Computed values

* 2H-molybdenum(IV) sulfide (P63/mmc, No. 194), P replacing S (P_S), 2H, expt. lattice, -1 charge state: r²SCAN (remark: such values missed their lab check, which had only other elements) Mo 3d binding-energy shift from the defect-free crystal in the initial-state approximation (average of 3 atoms 2.4 Å from the defect center) -0.72 eV, initial-state S 2p ΔBE referenced to the defect-free host (1 atom, distance to defect center 3.2 Å, algebraic minimum over 2 nonequivalent sites at that distance) -0.49 eV, mean S 2p BE shift vs. defect-free bulk in the initial-state approximation (6 atoms 3.2 Å from the defect centre, higher-valued of 2 groups at this distance) -0.41 eV, S 2p binding-energy shift from the defect-free crystal in the initial-state approximation (average of 3 atoms 3.5 Å from the defect center) -0.17 eV, Mo 3d binding-energy shift from the defect-free crystal in the initial-state approximation (average of 2 atoms 4.0 Å from the defect center) -0.39 eV, S 2p binding-energy shift from the defect-free crystal in the initial-state approximation (average of 4 atoms 4.5 Å from the defect center) -0.45 eV
* bare C54 TiSi2(001) surface, reaction [C6H6N]* + HfCl4 → Cl* + [C6H6N]HfCl3 at a full inhibitor layer of aniline (bound by aniline → C6H6N* + H*; 4.5 per nm²), 1.57 nm² of surface per supercell: rev-vdW-DF2//r2SCAN+rVV10 (remark: not checked against measurements; the slab has a lower form) ΔE_rxn (separated reactants → separated products) 0.77 eV
* gaseous GaH2(OH2)⁻, singlet, in loosely held pieces, anion of: aquadihydridogallium: ωB97X-D3(BJ) net atomic charge of gallium in the Hirshfeld scheme -0.34 e
* Si(100)-(2×1), with one H on each dimer atom, SiCl4 adsorbed, 1.18 nm² cell: r2SCAN+rVV10 adsorption-induced change in cell dipole moment, positive with the positive end outward 0.02 e Å, ZPE correction to E_ads 0.01 eV, entropy change upon adsorption within the harmonic approximation, T = 250 °C, p = 1 bar -145 J/(mol K)
* nitrogen on oxygen's site in a stack of monoclinic ZrO2(010) sandwiched between TiN(001) electrodes, in the m-ZrO2 dielectric, 9.8 Å from the terminating plane of the electrode at interface 1, first shell of 3 Zr, density per area 9.2×10¹³ cm⁻²: HSE06 (remark: one site in one model; not checked against measurements) ΔE_f at the gate-electrode Fermi level, N2 and O2 molecules as references 3.00 eV
* interstitial titanium within the layer of free-standing single-layer 2H-WSe2: dielectric-dependent range-separated hybrid r2SCAN stable charge state at midgap Fermi level 0.00 e, highest thermodynamically stable charge state 1 e, lower end of the range of stable charges -1 e
* gaseous ZrO(OH)2, name: dihydroxooxozirconium: ωB97M-V//ωB97X-D3(BJ) positive-ion energy change on relaxing from the neutral's geometry -1.16 eV, anion energy change on optimisation from the neutral molecule's geometry -0.15 eV
* Al/Rh-terminated RhAl(110) bearing a Cp adlayer, slab area 1.77 × 10⁻¹⁴ cm² per cell: r2SCAN+rVV10//rev-vdW-DF2 (remark: not checked against measurements) average formation energy per adsorbate at a coverage of 0.6 nm⁻², relative to gas-phase CH4 and H2 5.47 eV, average formation energy per adsorbate at a coverage of 1.1 nm⁻², relative to gas-phase CH4 and H2 5.47 eV, average formation energy per adsorbate at a coverage of 1.7 nm⁻², relative to gas-phase CH4 and H2 5.53 eV, average formation energy per adsorbate at a coverage of 2.3 nm⁻², relative to gas-phase CH4 and H2 5.56 eV, average formation energy per adsorbate at a coverage of 2.8 nm⁻², relative to gas-phase CH4 and H2 5.68 eV, average formation energy per adsorbate at a coverage of 3.4 nm⁻², relative to gas-phase CH4 and H2 5.80 eV
* reduced-density amorphous InGaZnO4 (ρ = 5.53 g cm⁻³), O atom (bonded to 2 In and 1 Ga; 2.99 Å from the defect) at interstitial H (charge -1; as a hydroxyl; nearest metals Zn at 2.3 Å, In at 2.6 Å, Zn at 2.9 Å, In at 2.9 Å and Ga at 2.9 Å): LAK on r2SCAN geometries (remark: such values missed their lab check; a learned potential made the glass; metals trap two of the electrons, and in HSE06 such forms are almost never as stable as charge +1) oxygen-17 quadrupolar coupling C_Q 4.59 MHz
* Si-terminated HfSi(210) slab with CH3CH adsorbed (bulk axes b < c < a): r2SCAN+rVV10//rev-vdW-DF2 (remark: the same calculation in rev-vdW-DF2 missed its lab check) formation energy referenced to gas-phase CH4 and H2 1.11 eV
* SiO2 (amorphous, 4.1 surface OH per nm²), C atom (in C8H20HfN2; bonded to 3 H and C; one of 4 alike) of the adsorbed product of the step O-H* + O-Hf(NEt2)3* → (O)2Hf(NEt2)2* + HNEt2 (earlier: Hf(NEt2)4 binds at O-H and loses NEt2 as HNEt2), θ = 0.69 nm⁻²: HSE06 ΔSCF on r2SCAN+rVV10 geometries (remark: its lab check passed, but had no case like this; one small patch, and a learned potential made the glass; the surface is metastable, as it has a lower form; the product may have lower forms) C 1s core ionization energy (relative to the vacuum level of the surface with no adsorbate, calibrated using one experimental peak) 289.64 eV
* bixbyite In2O3 (Ia-3), B on In's site, on the 24d site with 6 O neighbours at a mean 2.19 Å: r2SCAN with HSE06 band edges + a polaron self-interaction correction (remark: a charge may not be stable; the host's gap may be too narrow; the carriers probably lie mostly on the host's atoms) donor level (0/+) above E_v 1.08 eV, donor ionization energy (0/+) 1.52 eV
* Ba-substituted perovskite SrTiO3 (1 Ba on Sr sites per 4 formula units), (001) film at +2% biaxial strain, space group Pmm2: r2SCAN+rVV10 (remark: not checked against measurements; functionals give different space groups; for one orientation of the dopants) VBM O fraction 0.99, fractional contribution of titanium to the conduction band edge 0.92, fractional contribution of oxygen to the conduction band edge 0.06
* gas-phase reaction Sb(iBu)3 → SbH(iBu)2 + Me2C=CH2: CCSD(T)//PBE0-D3(BJ) (remark: not checked against measurements) 298 K reaction enthalpy 93.3 kJ mol⁻¹
* surface reaction Al(CH3)3F_ads → Al(CH3)3_ads + F_ads on single-crystal W(110): harmonic transition-state theory on rev-vdW-DF2 (remark: this method missed its lab check on barriers; a pose with a barely broken bond is lower; only an estimate, as no saddle converged) log10(k_f/s⁻¹) at 200 °C 13.0, log10(k_f/s⁻¹) at 300 °C 13.0, log10(k_f/s⁻¹) at 400 °C 13.0
* hydroxylated m-HfO2(-111) slab with 2.3 singly coordinated and 2.3 bridge-bonded OH groups per nm² of surface, surface Hf atom (bonded to 6 O, and to O of the adsorbate; 1.8 Å below the adsorbate-free surface's top heavy atom; one of 2 alike) beside reacted BuPO3H2 (split into C4H10O3P (on Hf) and H (on O)), θ = 0.76 nm⁻²: r2SCAN ΔSCF on r2SCAN+rVV10 geometries (remark: its lab check passed, but had no case like this; its calibration, in a metal, may not carry over; other products may be lower; less sure for a transition metal in a compound) Hf 4f7/2 core ionization energy (relative to the vacuum level of the surface with no adsorbate, calibrated using one experimental peak) 21.45 eV
* gaseous IrBr⁻, quartet, anion of: iridium monobromide: r2SCAN-D4//ωB97X-D3(BJ) (remark: a ground state's spin is unsure) doublet-state electronic energy with respect to the quartet state 0.24 eV
* intermediate in the aqueous cleavage of the Si-F bond of SiH2(SiH3)-F (a cluster model of silicon after a halogen's etch) by OH⁻, 3 further explicit waters, etchant at 1 mol/L, associative path; at this point: adduct: B3LYP-D4/C-PCM Si(central)–F(leaving) bond length 1.868 angstrom, new Si–O bond length 1.808 angstrom, bond angle between the newly attached and departing groups 175 °
* near-interface trivalent silicon (two N back bonds, one O back bond), Si2N2O on Si(001), 3.5 Å into the amorphous Si2N2O from interface 1, total charge 0, reaction: Si-H + HF → Si-F + H2: RPBE + transition-state theory with a kT/h prefactor (remark: one path at one site in one model; the products have a lower arrangement; not checked against measurements) log10 of the ZPE-corrected reverse rate constant in s⁻¹ at 125 °C -7.8, log10 of the ZPE-corrected reverse rate constant in s⁻¹ at 400 °C 0.9
* the reaction SiHCH3* → SiCH3* + H* on Si-terminated tetragonal MoSi2(112): harmonic transition-state theory on rev-vdW-DF2 (remark: this method missed its lab check on barriers) log10(k_f/s⁻¹) at 200 °C 6.6, log10(k_f/s⁻¹) at 300 °C 7.7, log10(k_f/s⁻¹) at 400 °C 8.5
* gas-phase dissociation WCp(CO)2(NO) → WCp(CO)(NO) + CO: r2SCAN-D4//ωB97X-D3(BJ) (remark: not checked against measurements; a ground state's spin is unsure) bond dissociation energy (BDE) at 0 K 2.91 eV
* Cl-doped amorphous In-Zn-O (one Cl_O, In:Zn = 1:2), relative to half a molecule each of Cl2 and O2, electron chemical potential at the CBM, O site with original nearest neighbours Zn at 2.02, 2.04 Å and In at 2.09, 2.16 Å: HSE06 (remark: a learned potential made the glass; not checked against measurements; one site in one model) defect formation energy E^f[X^q] for q = +1 1.43 eV, defect formation energy E^f[X^q] for q = -1 3.99 eV
* Si-Ge bond-breaking step in wet etching of SiGe (modeled by the SiH3-GeH3 cluster) by liquid water, in neat water with 3 additional explicit waters, direct route without adduct formation: LC-ωPBE-D3(BJ)/SMD//B3LYP-D4 (remark: this method missed its lab check) free energy of the pre-reaction complex with respect to the isolated reactants at 25 °C 20.5 kJ mol⁻¹, Gibbs energy of the first transition state relative to the separated reactants (Si-O forms, Si-Ge breaks and 2 H transfers, 25 °C) 117.9 kJ/mol, Gibbs free energy of the intermediate (bond cleaved, new group on the central atom) relative to the separated reactants at 25 °C 111.6 kJ mol⁻¹, G(product complex) − G(separated reactants) at 25 °C -36.2 kJ mol⁻¹
* one Mn atom on a free-standing octahedral (1T) SnS2 monolayer missing one S atom from the upper face and a nearest S atom from the lower face: RPBE on r2SCAN+rVV10 geometries (remark: not checked against measurements; a lower state that displaces an atom of the sheet isn't counted) trans-sheet penetration energy barrier measured from the deepest adsorption or binding site 1.53 eV
* unimolecular decomposition of YI2(OH)(g) to YI(OH)(g) and I(g): ωB97M-V//ωB97X-D3(BJ) (remark: not checked against measurements) bond dissociation energy (BDE) at 0 K 3.89 eV
* hexagonal Pd2Si (dipalladium silicide) (P-62m, No. 189), (10-11)-oriented surface, outer planes as cut: Pd/Pd/Si/PdSi at depths of 0.0/0.5/0.7/1.2 Å: optB88-vdW//rev-vdW-DF2 (remark: not checked against measurements) WF 4.86 eV [experimental value: Pd2Si (P-62m): work function = 5.1 eV (approximate mid-value of reported values)]
* cubic gallium monoarsenide, Co interstitial (Co_i): HSE06 (remark: this charge state isn't settled) distance between Co and its nearest neighbor Ga in the +1 charge state 2.54 angstrom
* (001) silicon with HfO2 over an interlayer of SiO2, O atom (bonded to 2 Si at 1.65 to 1.66 Å with an angle of 137°; 2.4 Å from the defect's centre; 0.1 Å into the Si from the Si/SiO2 interface at the channel's upper face) at a Si dangling bond (backed by two Si and one O) with added Br (charge 0; 0.2 Å into the Si from the Si/SiO2 interface at the channel's upper face) in a stack: PBEsol ΔSCF on HSE06 geometries (remark: atoms' shifts narrowly missed their lab check; one small model of the interface; includes this model's interface dipole) O 1s core-level shift relative to the mean binding energy inside the defect-free amorphous SiO2 on the channel's upper face -0.84 eV, initial-state part of the O 1s shift (relative to the mean line inside the amorphous SiO2 on the channel's upper face without the defect) 0.28 eV, final-state (screening) part of the O 1s shift (relative to the mean line inside the amorphous SiO2 on the channel's upper face without the defect) -1.12 eV
* monoclinic gallia, Te replacing O (Te_O), O site type: 3 × Ga at mean 1.91 Å, spin polarization 0 μB at q = +4 and 1 μB at q = +3: HISS (remark: the same atoms are lower as another defect; a lower electronic state was found; one charge is never the lowest (negative U); one vibration describes it poorly; an unsure charge correction; from an extrapolated curve; such values missed their lab check) dimensionless Huang–Rhys coupling constant S for the defect relaxing in charge state +3 from its charge +4 geometry 63
* amorphous In-Ga-O with In:Ga = 3:1, O atom (neighbours Ga at 1.80 Å (which has 4 O), Ga at 1.90 Å (5 O), In at 2.04 Å (5 O); 3.96 Å from the defect) at interstitial H (charge -1; as H on metal; nearest metals Ga at 1.7 Å, In at 1.7 Å, Ga at 2.6 Å, In at 2.9 Å and In at 3.4 Å): r²SCAN (remark: not checked against measurements; a learned potential made the glass; usually not the lowest form at this charge; includes a lasting rearrangement of the glass; without the cell's charged background, about 0.2 eV higher per unit of positive charge; with the core hole its sign may differ) initial-state oxygen 1s core-electron binding energy minus its mean value in the film without defects -0.34 eV, initial-state O 1s core-level binding energy shift relative to the same atom in the defect-free structure -0.70 eV
* a free-standing (010) film of 3 cation layers cut from θ (C2/m) Al2O3, indexed on a 11.8 × 2.9 × 5.6 Å cell, bare: r2SCAN+rVV10 (remark: not checked against measurements; the film left that phase as it relaxed, and what it became depends on the search) effective coordination number (ECN) in cation layer 1 from the surface, top and bottom averaged 3.7, effective coordination number (ECN) in cation layer 2 from the surface, top and bottom averaged 4.3
* hexagonal Co (cobalt metal) (P63/mmc, No. 194), brittle cleavage along a (0001) sheet of Mo solutes occupying Co lattice sites, molybdenum sheet concentration 4.78/nm², equivalent to 1 in every 4 primitive planar cells, neutral supercell, split at an interlayer distance of 1.98 Å: RPBE on rescaled PBEsol geometries (remark: the same calculation in PBEsol missed its lab check) segregation energy per Mo atom from the bulk to the relaxed fracture surface (negative for an embrittler) 0.16 eV, relative change in relaxed cleavage energy compared with the pristine crystal 3.1 %